Simulation summary

Q: What does DFT (r2SCAN) give for a neutral Ti-on-Ga antisite in Ti2Ni2Ga (space group P4/mbm) (30-atom cell, from the pure elements) (remark: doubtful)?
A: The defect formation energy is 1.24 eV.

Task: estimate the HISS result for the (100) orthorhombic RbCuO$_{2}$ surface (space group Cmcm) (slab thickness = 9.7 Å).
Answer: theoretical E$_{g}$^dir 3.742 eV

Q: What does DFT (LDA) give for the (11-20) surface of V2NAs (space group P63/mmc) (7.6 Å film) (remark: doubtful: it includes the strain energy of another functional's geometry)?
A: The surface energy σ is 2.09 J/m^2.

Task: estimate the DFT-PBEsol result for a neutral Ga-on-In antisite in MgInGaTe4 (space group I-4) (35-atom cell, from the pure elements).
Answer: defect formation energy 0.03 eV